r2SCAN+rVV10 predicts that single Ga atom on freestanding pristine monolayer 1T-HfS₂ (at the relaxed adatom position) (remark: this method missed its lab check) has a perpendicular distance from the mid-plane of the sheet of 3.20 angstrom.